Crystal	System	Theory	Remark	Result
methylated amorphous SiO2 (a model of SiOCH), with 2.8 Si-CH3 and 1.4 OH per nm²	bis(ethylcyclopentadienyl)ruthenium adsorbed on a full inhibitor layer of butyl(dimethylamino)dimethylsilane (bound by SiMe2(nBu)(NMe2) + H* → SiC6H15* + C2H7N; 0.7 per nm²), 1.45 nm² cell	r2SCAN+rVV10	not checked against measurements; one patch of a glass that a learned potential made; the slab may have a lower form	molecular adsorption energy (negative if bound) -0.70 eV
(3-dimethylaminopropyl)dimethylindium adsorbed on bare amorphous InGaZnO4	coverage 0.86 per nm², intact	r2SCAN+rVV10	partly dissociated, with a bond stretched by over 18%; one small patch, and a learned potential made the glass; at best metastable, as a reacted form is lower in r2SCAN+rVV10	deformation energy of the surface 1.39 eV; deformation energy of the adsorbate 3.46 eV; interaction energy of the deformed adsorbate and surface -6.98 eV; nonlocal dispersion term of the adsorption energy -0.58 eV